formula & symmetry & case & theory & remark & result & experimental value \\
\hline
Bi2 S1 Sb2 Te5 & Cm, no. 8 & Sb_i^×, 30-atom cell, from the pure elements & PET-MAD-S 1.6+D3(BJ) (machine-learned potential) & - & defect formation energy 1.6 eV & - \\
B27 titanium monosilicide(100) surface & - & 9.7 Å film & optB86b-vdW & doubtful: it includes the strain energy of another functional's geometry & surface energy 2.7 J/m2 & - \\
N3 Ta2 Ti1(001) surface & I4/mmm, no. 139 & 13.0 Å film & DFT (PBEsol) & - & mean distance to the nearest neighbour 2.120 Å; distance between the film's outermost nuclei 11.13 Å; shortest distance between two atoms 2.038 Å & - \\
C2 Nb1 Si1 & P6_3mc, no. 186 & Si_C^× (next to 1 Nb and 3 Si), 32-atom cell, from the pure elements & r2SCAN meta-GGA & - & defect formation energy 1.8 eV & - \\
Si4C & I-4m2 & (100) surface, 3.5 Å film & DFT-LDA & doubtful: it includes the strain energy of another functional's geometry & surface energy 1.1 J/m2 & - \\
Al2 In1 P3 & P3m1, no. 156 & In_i^×, 24-atom cell, from the pure elements & DFT (PBEsol) & doubtful: it includes the strain energy of another functional's geometry & defect formation energy 3.8 eV & - \\
ordered Ge0.4Sn0.6 & C2/m, no. 12 & Ge_Sn^× (next to 3 Ge and 1 Sn), 30-atom cell, Sn-rich & DFT-LDA & doubtful: it includes the strain energy of another functional's geometry & defect formation energy 0.2 eV & - \\
As1 Ga5 P3 Sb1 & P1, no. 1 & - & optB88-vdW & - & mean electron mass 0.04 m_e & - \\
Li2AgCl3 & Immm & (010) surface, 5.2 Å film & revPBE & - & ionization energy 5.8 eV & - \\
Ba1 Ga1 Mg14 & Amm2, no. 38 & Li_Mg (site 1 of 7), 1 in 28 & DFT (PBEsol) & doubtful: it includes the strain energy of another functional's geometry & substitution energy -0.1 eV & - \\
4H-silicon carbide & - & - & SCAN & - & calculated widest gap near the Fermi level 2.583 eV; calculated gap between filled and empty levels 2.583 eV & band gap = 3.26 eV (4H, indirect) \\
TaMoSe4 & P-6m2 & neutral O interstitial, 24-atom cell, from the pure elements & PBE+D3(BJ) & - & defect formation energy -0.9 eV & - \\
ordered W0.5Mo0.5Al5 & P312, no. 149 & Sn_Al (site 5 of 5), 1 in 30 & DFT (PBEsol) & - & density of states within about 0.4 eV of the Fermi level 0.209 states/eV per atom & - \\
Cu1 Na1 O1 & I4/mmm, no. 139 & Cu_i^×, 36-atom cell, from the pure elements & DFT (PBE) & - & defect formation energy 1.6 eV & - \\
Bi1 Na1 Se2(11-20) surface & R3m, no. 160 & 4.9 Å film & HSE06@PBE & - & ionization energy 5.8 eV & - \\
ordered Mg0.5Zn0.5O(100) surface & C2/m, no. 12 & 12.9 Å film & AM05 & - & electron affinity 2.6 eV & - \\
Se4 Ta1 W1 & C2/m, no. 12 & 2D slab, 2 layers & PBE+D3(BJ) & - & density of states within about 0.2 eV of the Fermi level 0.537 states/eV per atom & - \\
Ir1 O4 Ti1(010) surface & Cmmm, no. 65 & 9.7 Å film & DFT (PBEsol) & - & density of states within about 0.2 eV of the Fermi level 0.506 states/eV per atom & - \\
wurtzite HgSe & P63mc & (11-20) surface, 10.9 Å film & DFT (PBEsol) & - & mean distance to the nearest neighbour 2.615 Å; distance between the film's outermost nuclei 9.002 Å; shortest distance between two atoms 2.571 Å & - \\
ordered WS1.75Se0.25 & Pm, no. 6 & P_S (site 2 of 7), 7.14% P & PBE+D3(BJ) & - & lattice constant a 5.507 Å; lattice constant b 3.181 Å; lattice constant c 12.03 Å; mean distance from the doped site to its 3 nearest neighbours 2.419 Å; change in volume per atom -0.915 % & - \\
Ga5 In1 Se6 & Cm, no. 8 & 2D slab, 1 layer & r2SCAN+D3(BJ) & - & mean distance to the nearest neighbour 2.464 Å; height between the outermost atoms 4.848 Å; lattice constant a 6.576 Å & - \\
tin dioxide (SnO2) & P6_222, no. 180 & - & DFT (PBEsol) & - & highest zone-centre vibration of the computed cell 879.8 cm⁻¹ & - \\
ordered WSi0.5Ge1.5 & Amm2, no. 38 & - & DFT-LDA & - & density of states within about 0.2 eV of the Fermi level 0.244 states/eV per atom & - \\
Ag6 In1 Sn1 & Pmm2, no. 25 & Mg_In, 1 in 4 & DFT-LDA & - & density of states within about 0.4 eV of the Fermi level 0.300 states/eV per atom & - \\